Calculated properties

r2SCAN+rVV10 run on PbInNpCl6 (space group P-31c, No. 163) finished: magnitude of ms(Np) with SOC = 3.55 μB, total ms (with SOC) = 3.87 μB per formula unit
r2SCAN shifted to the HSE06 gap run on SrNi2S3 (space group P4_12_12, No. 92) finished: no(589 nm) = 2.78, refractive index for 589 nm light polarised parallel to the c-axis = 3.28
r2SCAN meta-GGA run on CaMgAgZn (space group F-43m) finished: optical reflectivity R at 450 nm = 65 %, optical reflectivity R at 550 nm = 84 %, optical reflectivity R at 633 nm = 86 %, optical reflectivity R at 650 nm = 86 %
r2SCAN+rVV10 run on C4HN5 (space group P2_1/c, No. 14) finished: elastic modulus c46 = 0.6 GPa
r2SCAN meta-GGA run on Sc3CoRu2Sn3 (space group P-62m, No. 189) finished: bare conduction-electron plasma energy Ep = 3.39 eV, smallest principal value of unscreened ħω_p = 2.63 eV, lowest plasmon energy = 16.01 eV, solar absorptance αs (opaque) = 48 %, daylight transmission at 10 nm thickness = 24 %, width of the hyperbolic region = 0.00 eV
r2SCAN meta-GGA run on LiCuP2O6 (space group C2/c, No. 15) finished: size of the Cu NMR quadrupolar coupling CQ = 45.5 MHz, frequency of the uppermost Cu NQR line = 24.9 MHz, Vzz at the P nucleus = -7.57 ×10²¹ V/m², EFG asymmetry (P) = 0.49
r2SCAN meta-GGA run on FeCo4Ga3 (space group P4/mmm, No. 123) finished: slope of ln(magnetic moment) vs. ln(volume) = 0.91, modulus of hydrostatic compression = 186 GPa
r2SCAN+rVV10 shifted to the HSE06 gap run on RbHgPuS3 (space group Cmcm, No. 63) finished: refractive index n (λ → ∞) = 2.31, high-frequency relative permittivity = 5.35, refractive index at a wavelength of 589 nm = 2.57, static electronic birefringence = 0.237, birefringence Δn at 589 nm = 0.426, threshold energy for direct absorption of 1 per micrometer = 2.11 eV